First-principles data

r²SCAN+rVV10 run on ZnGaSe2 (space group #31) finished: volume = 23.5 Å³/atom
r²SCAN run on Pd4P (space group #6) finished: density = 10.23 g/cm³, energy above competing phases = 18 meV/atom, cohesive energy = 4.37 eV/atom, states at Fermi level = 0.35 per eV per atom; vs measured: Pd4P (amorphous): density = 10.22 g/cm³
r²SCAN run on cubic Laves phase ScNi2 finished: density = 6.71 g/cm³, energy above competing phases = -65 meV/atom, cohesive energy = 4.93 eV/atom, states at Fermi level = 0.63 per eV per atom
r²SCAN+rVV10 run on Zn2Nb2Se5 (space group P3m1) (remark: the magnetic order is undecided) finished: net magnetic moment = 0.00 μB/atom